Simulation summary

crystal & symmetry & system & functional & remark & result \\
\hline
Al2 Co6 Mg3 Si1 & Immm & - & DFT (PBEsol) & - & B0 158 GPa \\
As2 Bi1 Sr5 & I4/mcm & neutral vacancy on the Sr sublattice (3-fold site), 32-atom simulation cell & DFT (r2SCAN) & - & density of states N(E) averaged over approximately EF ± 0.4 eV 0.239 states/eV per atom \\
P1 S4 Sc4 & I4/m & - & MACE-MPA-0 (machine-learned potential) & - & min. optical phonon freq. at Γ (imag. as negative) 119.6 cm⁻¹ \\
ordered CsCl0.75Br0.25 & I4/mmm & (100) face, slab thickness = 7.0 Å & hybrid DFT (HSE06) & - & ⟨dNN⟩ 3.458 Å; vertical distance between the film's topmost and bottommost nuclei 3.740 Å; shortest interatomic distance d_min 3.418 Å \\
Al3 Pd5 & P63/mcm & neutral interstitial Xe atom, 32-atom simulation cell & DFT (r2SCAN) & - & density of states N(E) averaged over approximately EF ± 0.4 eV 0.279 states/eV per atom \\
Pt3 Rh1 & P4/mmm & Pd replacing Pt (site 1 of 2), (001)-oriented, in-plane biaxial strain of +2.4%, 1 of 24 sites doped & WC & - & density of states N(E) averaged over approximately EF ± 0.4 eV 1.599 states/eV per atom \\
Ni1 Rh8 & I4/mmm & - & DFT (PBEsol) & - & elastic tensor component C33 440.3 GPa; elastic tensor component C44 190.6 GPa; ν (Hill average) 0.271; longitudinal sound velocity vl (polycrystalline) 6.336 km s⁻¹; S-wave velocity of the polycrystalline material 3.552 km s⁻¹; Debye temperature (elastic) 497.8 K \\
Ba2 Mg1 O6 U1 & Fm-3m & F replacing O, 1 out of 18 & DFT (r2SCAN) & doubtful: it includes the strain energy of another functional's geometry & substitutional energy -1.0 eV \\
Ag1 Au1 O4 Pd2 & P2/m & neutral vacancy on the O sublattice (4-fold site), 24-atom supercell, referenced to the pure elements & DFT (PBEsol) & - & defect formation energy 1.8 eV \\
HfFePd6 & P63/mmc & neutral Pd vacancy (site 2 of 2), 32-atom cell & DFT (r2SCAN) & - & density of states N(E) averaged over approximately EF ± 0.4 eV 0.445 states/eV per atom; degree of spin polarisation around EF -26.03 %; total spin magnetic moment of the cell 16.83 Bohr magnetons; highest spin magnetic moment among all atomic sites 3.678 Bohr magnetons \\
Al2 Ga2 N1 P3 & Cm & (010) face, slab thickness = 7.3 Å & r²SCAN+SOC & - & E_vac − E_VBM 5.8 eV \\
Al1 Cu1 Pt2 & Pmmm & neutral vacancy on the Cu sublattice, 32-atom supercell, referenced to the pure elements & hybrid DFT (HSE06) & doubtful: it includes the strain energy of another functional's geometry & defect formation energy 1.1 eV \\
Nb2 S6 V1 & P-31m & - & HSE06+D3(BJ) & - & calculated band gap 0.0 eV \\
Ba3 Mg2 & P4/mmm & - & PET-OMAD-S (machine-learned potential) & - & formation energy per atom 0.0 eV per atom \\
Ag2 S3 Te1 Y2 & Cm & - & hybrid DFT (HSE06) & doubtful: it includes the strain energy of another functional's geometry & enthalpy of mixing ΔH_mix from the P-421m end members YAgS2 and YAgTe2 25.86 meV per atom \\
Al1 In1 S3 & Cmc21 & - & r²SCAN+D3(BJ) & doubtful & direction-averaged hole mass mh (harmonic mean) 0.914 m₀ \\
As1 Ge18 S18 Se17 & - & 2D slab & hybrid DFT (HSE06) & - & density of states N(E) averaged over approximately EF ± 0.4 eV 0.164 states/eV per atom \\
Al1 Ga2 In1 P4 & I-4 & Cd replacing Al, 1 out of 4 & AM05 & doubtful: it includes the strain energy of another functional's geometry & substitutional energy 1.7 eV \\
Cu1 F1 Se1 Sr1 & P4/nmm & (100) face, slab thickness = 6.0 Å & DFT (r2SCAN) & - & surface energy 0.7 J m-2 \\
LaYNiCu & Amm2 & (110) surface, 8.5 Å film & hybrid DFT (HSE06) & - & density of states N(E) averaged over approximately EF ± 0.2 eV 0.800 states/eV per atom \\
In1 Sc1 Se3 Zn1 & Cmcm & (110) face, slab thickness = 11.2 Å & DFT (PBEsol) & - & E_vac − E_VBM 5.2 eV \\
B2 TiRu & - & - & PBEsol+DMFT & - & largest long-lived d-shell local moment in the paramagnetic state 0.039 Bohr magnetons; max. instantaneous d moment 1.556 Bohr magnetons; mass enhancement factor 1.114 \\
Ac2 Al1 O6 V1 & Fm-3m & Cd replacing Al, 1 out of 4 & DFT (r2SCAN) & - & lattice parameter a 7.921 Å; mean distance between the dopant and its 6 nearest neighbours 2.130 Å; relative change in mean atomic volume 3.675 % \\
Ca1 Pd2 Sc2 & P4/mbm & (100) face, slab thickness = 3.9 Å & optPBE-vdW & - & calculated band gap 0.0 eV \\
Fe2 Si2 U1 & I4/mmm & (100) face, slab thickness = 3.9 Å & DFT (LDA) & - & electron work function 4.6 eV \\
Ge1 Pt2 Y1 & P63/mmc & (10-10) face, slab thickness = 15.0 Å & DFT (r2SCAN) & - & calculated band gap 0.0 eV \\
As3 Ga2 In2 Sb1 & Pmm2 & Hg replacing Ga (next to 4 As), 1 out of 8 & PET-MAD-S 1.6 (machine-learned potential) & - & substitutional energy 1.0 eV \\
B2 CoGa & Pm-3m & Hf replacing Co, 1 out of 16 & PET-OMat-S (machine-learned potential) & - & substitutional energy 1.1 eV \\
Cu8 In1 & I4/mmm & (100) face, slab thickness = 7.8 Å & rev-vdW-DF2 & - & electron work function 4.7 eV \\
iridium & P63/mmc & - & DFT (PBEsol) & - & density of states N(E) averaged over approximately EF ± 0.2 eV 0.995 states/eV per atom; Fermi-surface average of vF 5.720 10⁵ m/s \\
Fe2 Ni1 Pt1 & R-3m & (11-20) face, slab thickness = 7.8 Å & HSE12s & - & electron work function 4.4 eV \\
ordered V2Al0.25Ga0.75 & Immm & - & DFT (r2SCAN) & - & calculated band gap 0.0 eV \\